Compound; Space group; System; Theory; Remark; Result
Zn2PtAg; P4/mmm; -; DFT-PBEsol; -; "min. optical phonon freq. at Γ (imag. as negative) 71.23 cm⁻¹; phonon-induced electrical resistivity parallel to the basal plane at room temperature 5.671 μΩ cm; ρph(300 K) along c 3.779 μΩ cm; EPC constant λ 0.205; electronic mean free path ℓ at room temperature 26.03 nm"
CsMgRhCl6; P312; -; BEEF-vdW; -; computed smallest valence-to-conduction band gap at the same k-point 1.836 eV
Cd2Zn3O5; I-4m2; -; DFT-r2SCAN; -; formation energy from the elements -1.42 eV atom⁻¹
LiNbO2; P63/mmc; +2% uniaxial strain parallel to [11-20]; optPBE-vdW; -; "elastic strain energy 4.222 meV atom⁻¹; stress along the uniaxial loading direction (positive for tension) 7.150 GPa"
AlSiS3; P-31m; -; rev-vdW-DF2; -; formation energy from the elements -0.95 eV atom⁻¹
Cd2HgS2Te; Imm2; biaxially strained by +3% in the (010) plane; B1WC; -; computed smallest valence-to-conduction band gap at the same k-point 0.890 eV
Cu2In2B; Immm; -; DFT (LDA); -; density of electronic states g(E) within roughly 0.2 eV on either side of the Fermi level 0.359 states/eV per atom
MgHfAs2; R-3m; -; BEEF-vdW; -; formation energy from the elements -0.72 eV atom⁻¹
WPtCu; P-6m2; cell parameters taken from NbPtCu; DFT-r2SCAN; -; "avg. NN distance rNN 2.580 Å; average W-site bond length (14 nearest neighbors) 2.835 Å"
RuPt; P-3m1; -; DFT-PBEsol; -; formation energy from the elements 0.01 eV atom⁻¹
BaBiO2I; I4mm; -; M08-HX; -; computed smallest valence-to-conduction band gap at the same k-point 5.826 eV
AlPN2; P-4m2; -; DFT-PBEsol; -; density of electronic states g(E) within roughly 0.2 eV on either side of the Fermi level 0.237 states/eV per atom
CsBe4P3; P4/mmm; at 16 GPa; HISS; -; computed smallest valence-to-conduction band gap at the same k-point 1.355 eV
InAl4As3Sb2; Imm2; -; DFT-r2SCAN; without LO-TO splitting; highest optical phonon frequency at Γ 362 cm⁻¹
Zr2Ge; I4/mcm; -; TM; -; density of electronic states g(E) within roughly 0.2 eV on either side of the Fermi level 0.483 states/eV per atom
MgSn2; C2/c; -; DFT-r2SCAN; -; formation energy from the elements 0.04 eV atom⁻¹
CuAl5; P-62m; -; DFT-HSE06; -; computed energy band gap 0.00 eV
Sn4Te5S; C2/m; -; r2SCAN+rVV10; -; volume per atom 30.4 Å³/atom
Cu3Sc2InO6; C2/m; -; DFT-r2SCAN; -; volume per atom 13.2 Å³/atom
K2BaSrI6; R3; -1.5% (0001) biaxial strain, out-of-plane dimension fixed; DFT-PBEsol; -; "elastic strain energy 2.293 meV atom⁻¹; mean in-plane stress σ∥ (positive = tensile) -0.522 GPa"
Hf2TaMo3; P4mm; -; HSEsol; -; computed energy band gap 0.00 eV
LaAg2Al2; I4/mmm; at 6 GPa; LAK; -; volume per atom 21.0 Å³/atom
MoRu5Si4; P4/mmm; -; DFT-HSE06; doubtful; density of electronic states g(E) within roughly 0.2 eV on either side of the Fermi level 0.212 states/eV per atom
HfPt2Ga; P63/mmc; -; mBEEF; -; density of electronic states g(E) within roughly 0.2 eV on either side of the Fermi level 0.392 states/eV per atom
In3Al2NP4; Imm2; -; SevenNet-l3i5 (machine-learned potential); -; compression modulus 68 GPa
TiAl3-type TaPd3; -; -; DFT-HSE06; -; computed energy band gap 0.00 eV
Y2Ni4Si2AsP; Amm2; -; DFT-PBEsol; -; volume per atom 14.5 Å³/atom
InGa4As2Sb3; R3m; +1.5% uniaxial strain along [0001]; PET-OMat-S (machine-learned potential); without LO-TO splitting; highest optical phonon frequency at Γ 234 cm⁻¹
BaSrAgAuO4; P-1; -; DFT-PBEsol; -; volume per atom 16.4 Å³/atom
Co2AlSi2; P-3m1; +1.5% (10-10) biaxial strain, out-of-plane dimension fixed; DFT-r2SCAN; -; min. optical phonon freq. at Γ (imag. as negative) 207.1 cm⁻¹
YScPdCu; Amm2; -; DFT-r2SCAN; -; "density of electronic states g(E) within roughly 0.2 eV on either side of the Fermi level 0.676 states/eV per atom; average vF 3.818 10⁵ m/s; polarization-averaged intraband plasma energy 3.786 eV; direction-averaged ρλ 15.61 10⁻¹⁶ Ω m²"
Ag2SiS3; Cc; -; r2SCAN+D3(BJ)-ATM; doubtful: it includes the strain energy of another functional's geometry; formation energy from the elements -0.51 eV atom⁻¹